Task: estimate the DFT-r2SCAN result for BaMg2O3 (space group Cmc21, No. 36) (temperature: 300).
Answer: κph ∥ c (300 K, BTE, r2SCAN) 6.34 W m⁻¹ K⁻¹

Task: estimate the DFT-r2SCAN result for kesterite Cu2BeSnS4 (temperature: 300).
Answer: κph ∥ c (300 K, BTE, r2SCAN) 6.99 W m⁻¹ K⁻¹

Task: estimate the r2SCAN+rVV10 result for InSe (space group P63mc, No. 186) (temperature: 300).
Answer: κph ∥ c (300 K, BTE, r2SCAN) 1.08 W m⁻¹ K⁻¹
As measured, InSe (γ, R3m) has a thermal conductivity of 0.76 W/(m K) (along c).

Task: estimate the DFT-r2SCAN result for ZrSnO3 (space group R3m, No. 160) (temperature: 300).
Answer: κph ∥ c (300 K, BTE, r2SCAN) 5.28 W m⁻¹ K⁻¹